Compound & Symmetry & measured & Theory & Shear modulus [GPa] & Young's modulus (Y) [GPa] \\
\hline
Ga2 K1 O6 Ru1 & Cmcm & - & r2SCAN+rVV10 & 34 & 87 \\
Ba3Fe2O5Br2 & I213 & - & r2SCAN+U+rVV10 & 23 & 62 \\
TlNbO3 & P4mm & - & r2SCAN & 31.1 & 79.9 \\
Cd1 In4 S4 Se4 Zn1 & P$\bar{4}$ & - & r2SCAN+rVV10 & 18 & 47 \\
C2 In2 Mo2 Ti1 & P6$_3$/mmc & - & PBEsol & 86 & 221 \\
K3 O4 Ta1 & Pnma & - & r2SCAN & 18 & 47 \\
Ir2 Pt1 & P$\bar{3}$m1 & - & r2SCAN & 144 & 377 \\
As4 Be8 Cd1 Ni12 Rb1 & Pmmm & - & r2SCAN & 42 & 109 \\
barium ferrate & Pnma & - & r2SCAN+rVV10 & 16 & 45 \\
BaPd & Cmcm & - & PBEsol & 15 & 40 \\
Al2TiO5 & Amm2 & Al2TiO5 (Cmcm): Young's modulus 18 GPa (300 to 1260 K, mean over range, likely microcracked ceramic) & r2SCAN & 103 & 267 \\
Cu12 Li2 Ni2 Te15 & Pm & - & PBEsol & 14 & 37 \\
Ca6 O9 Sc2 & P$\bar{3}$m1 & - & r2SCAN & 68 & 175 \\
Sr11InSb9 & Iba2 & - & r2SCAN+rVV10 & 24 & 58 \\
Mg5 Ni3 O18 Ta4 & P3 & - & r2SCAN+U & 82 & 213 \\
Y3Sc3Ni2 & Pmc21 & - & r2SCAN & 20 & 55 \\
Ba1 Cu1 Pd1 & Imma & - & r2SCAN+rVV10 & 20 & 54 \\
Mn1 Nb3 O6 & P6$_3$22 & - & r2SCAN & 70 & 179 \\
FeB-type YNi & - & - & r2SCAN & 24 & 65 \\
Ga23Sn2As23 & Pmm2 & - & r2SCAN & 45 & 112 \\
Al1 Te1 Y1 & P$\bar{3}$m1 & - & r2SCAN & 12 & 31 \\
Al1 In1 N2 & Pmc2$_1$ & - & r2SCAN+rVV10 & 85 & 218 \\
B1 La1 Pt2 & P6$_2$22 & - & r2SCAN & 35 & 98 \\
Ta4Au2C3 & P-3m1 & - & r2SCAN & 124 & 318 \\